DFT results

crystal  symmetry  system  theory  remark  result
amorphous In-Ga-Zn oxide (In:Ga:Zn = 2:2:1)  -  In atom (bonded to 5 O; 3.69 Å from the defect) at interstitial H (charge +1; as a hydroxyl; nearest metals In at 2.7 Å, Zn at 2.9 Å, In at 3.0 Å, Zn at 3.0 Å and In at 3.0 Å)  r²SCAN  such values missed their lab check, which had only other elements; a learned potential made the glass; includes a lasting rearrangement of the glass  ¹¹⁵In C_Q -115 MHz; EFG tensor asymmetry 0.05
GaN (P63mc) with Pb on 1.39% of the Ga sites (6.1×10²⁰ cm⁻³)  -  periodic array of neutral dopants, at the undoped r2SCAN lattice, no spin-orbit coupling  r²SCAN  not checked against measurements; its carriers are neither clearly free nor bound  calculated energy gap between the highest occupied and lowest unoccupied bands of the doped cell on the k-point mesh 0.122 eV
polar orthorhombic (Pca21) HfO2 with Sc on 6.25% of the cation sites and compensating vacancies on 1.56% of the O sites  -  (111) film at +1% biaxial strain, one quasi-random Hf30Sc2O63 cell, lowest unconstrained path found for polarization reversal in 32 formula units  r2SCAN+rVV10  not checked against measurements  energy barrier to polarisation reversal, ΔE_b 41.0 meV per formula unit
hexagonal La2O3  -  substitutional tin on the lanthanum site, overall spin moment 0 μB when the defect charge is -1, 1 μB when it is -2, metastable arrangement when it is -1  DD-r2SCAN  one charge is never the lowest (negative U); such values missed their lab check  vertical photoionisation energy for electron release from charge state -2 2.54 eV
MgF2(110)  -  ligand transfer F* + AlCl3 → Cl* + AlFCl2, which hands Cl to a top Mg atom (originally bonded to 5 F), 1.58 nm² cell  HSE06-D3(BJ)//r2SCAN+rVV10  r2SCAN+rVV10 missed its lab check on barriers; no saddle was found; the ligand ends on another atom  activation energy from the adsorbed state 2.52 eV
aluminum (111) (clean starting surface, added fluorine coverage 7.3 nm⁻²)  -  recoil ejection of AlF from the surface, center-of-mass impulse on AlF along the outward normal, with its Al atom 1.58 Å below the highest atom and 3 Al-F bonds to the substrate, cell area 0.83 nm², T = 0 K  r²SCAN  -  mean length of its Al–F bonds with the surface prior to the kick 1.72 Å; initial Al-F bond length within the group 1.63 Å; net Bader charge on the group before the kick 1.69 e; Bader charge on the kicked Al atom before the kick 2.52 e; mean Bader charge on the bonded F neighbors before the kick -0.92 e
reaction Al(CH3O)* → Al* + CH3O* on Al-terminated D023-ZrAl3(110)  -  -  harmonic transition-state theory on r2SCAN+rVV10//rev-vdW-DF2  the same calculation in rev-vdW-DF2 missed its lab check on barriers; the barrier may be far too high, as the top wasn't joined to the reactant; no saddle, as the path falls straight to the products  base-10 logarithm of the forward reaction rate constant in s⁻¹ at 200 °C 8.7; base-10 logarithm of the forward reaction rate constant in s⁻¹ at 300 °C 9.5; base-10 logarithm of the forward reaction rate constant in s⁻¹ at 400 °C 10.0; log10(k_rev/s⁻¹) at 300 °C, per site at unit coverages 5.0
aminated (001) surface of monoclinic HfO2 with 3.8 bridging NH2 and 3.8 bridging OH groups per nm²  -  surface Hf atom (bonded to 6 O and N, and to F of the adsorbate; 1.6 Å below the adsorbate-free surface's top heavy atom) beside intact adsorbed MoF6, surface coverage 0.95 nm⁻²  r2SCAN on r2SCAN+rVV10 geometries  the surface is metastable, as it has a lower form; at best metastable, as a reacted form is lower  ground-state Bader charge of Hf 2.65 e; Bader charge on Hf in the core-hole state, including the charge of the hole 2.79 e
amorphous Si2N2O surface with 1.7 NH2/nm², 3.4 OH/nm² and 3.4 NH/nm²  -  etch step (*NH)2(*O)SiF + HF(g) + NH3(g) → (*NH)2SiF2 + *OH + NH3(g) (HF breaking the Si-O back bond, with NH3 as the proton's relay), Si center with initial d(Si–F) = 1.59 Å, d(Si–O) = 1.64 Å and d(Si–N) = 1.69, 1.71 Å, breaking the 1.64 Å bond, cell area 1.18 nm²  r2SCAN+rVV10  its edge-sharing tetrahedra may be unusually reactive; one patch of a glass that a learned potential made; one site of one small amorphous model; the surface is metastable, as it has a lower form  interatomic distance between the newly bonded Si and F atoms in the product 1.59 Å; interatomic distance between the newly bonded O and H atoms in the product 0.98 Å
amorphous In-Ga oxide (In:Ga = 2:1)  -  11 O atoms (those within 4 Å of the defect) at an O vacancy (charge +2; the missing O was bonded to 3 In and 1 Ga; nearest metals In at 2.3 Å, Ga at 2.4 Å, In at 2.5 Å, In at 3.2 Å and Ga at 3.5 Å)  r²SCAN  not checked against measurements; a learned potential made the glass; without the cell's charged background, about 0.2 eV higher per unit of positive charge  average O 1s XPS binding-energy shift (initial-state approximation, referenced to the same atoms without the defect) 0.30 eV
bare Cu2O(111)  -  etch step COF2(g) → COF (on 1 Cu and 1 O) + F (on 2 Cu), with the surface's Cu-Cu formed, and Cu-Cu, Cu-Cu, Cu-O and Cu-O parted (COF2 breaking its C-F bond), 1.24 nm² cell  RPBE//r2SCAN+rVV10  not checked against measurements; the reference surface relaxed to a lower form; the surface is metastable, as it has a lower form  reaction energy referenced to the separated reactants -1.09 eV
gas-phase proton-transfer reaction TiH3Br + H2 → TiH4 + HBr  -  -  collision-limit rate theory on ωB97M-V//ωB97X-D3(BJ)  this method missed its lab check on rates; no saddle was found, and the real rate may be far lower  upper bound on log₁₀(k_∞/k_coll) at 100 °C -27.2; upper bound on log₁₀(k_∞/k_coll) at 200 °C -21.5; upper bound on log₁₀(k_∞/k_coll) at 300 °C -17.8; upper bound on log₁₀(k_∞/k_coll) at 400 °C -15.2
polar orthorhombic (Pca21) Hf0.5Zr0.5O2 with C on 1.56% of the anion sites and compensating vacancies on 1.56% of the O sites  -  stress-free, one quasi-random Hf16Zr16CO62 cell, single domain, axis 1 the long one and 3 along the polarization as counted from fluorite  r²SCAN  not checked against measurements  piezo coefficient d33 -0.8 pm/V; piezo coefficient d31 -3.5 pm/V; piezo coefficient d32 -1.9 pm/V; piezo coefficient d15 -2.8 pm/V; piezo coefficient d24 9.4 pm/V; film piezoelectric modulus d33,f under substrate clamping, along c -2.41 pm/V
zinc-blende InP  F-43m  phosphorus antisite on the indium site, charge state 0, C_3v symmetry  PBEsol at r2SCAN's lattice  -  interatomic distance d_P–P from the defect P, averaged over 3 adjacent P atoms (single-k-point calculation, 64-site supercell) 2.271 Å
reaction AlH3(N(CH3)3)* → AlH3* + N(CH3)3* on Al/Ir-terminated IrAl(110) precovered with 2.9 CH2CHCH2 per nm²  -  slab cell with a surface area of 1.02 nm²  RPBE//rev-vdW-DF2  a bond is so stretched that an adsorbate may be little more than its pieces; the barrier may be far too high, as the path may not begin at the reactant's lowest pose; only an estimate, as no saddle converged  E_a from the adsorbed reactant 0.10 eV
one additional F atom incorporated in an amorphous Ru72B28 matrix  -  in one cell, at the most stable site, with nearby atoms Ru 2.18, Ru 2.23, Ru 2.27, B 2.44, Ru 2.70, Ru 2.74, Ru 2.75 Å away  r²SCAN  a most stable site has a host atom moved to another place, and a lower one may have been missed; a learned potential made the glass  lowest of the three F vibrational frequencies with host atoms fixed 167 cm⁻¹; second-highest of the three vibrational frequencies of F in the frozen host 239 cm⁻¹; ν_max of the three F modes (host fixed) 311 cm⁻¹